compound, case, method, remark, TS bond length of the new H-C bond [Å], TS bond length of the new Zn-O bond [Å], TS bond length of the scissile O-H bond [Å], TS bond length of the scissile Zn-C bond [Å], saddle-point imaginary-mode frequency (lower bound) [cm⁻¹]
α-cristobalite SiO2(101) slab with 4.9 single Si–OH groups per square nanometer of surface, "reaction Mg-O-H* + ZnEt2 → Mg-O-ZnEt* + C2H6 (next cycle's ligand exchange; following O-H* + MgCp2 → O-Mg(C5H5)* + CpH and then O-Mg(C5H5)* + H2O → O-Mg(OH)* + CpH; the grafted Mg is bonded to two O and one OH of the surface), 1.63 nm² cell", r2SCAN+rVV10, other bonds change too; the starting surface has a lower form, 1.50, 2.68, 1.18, 2.11, 774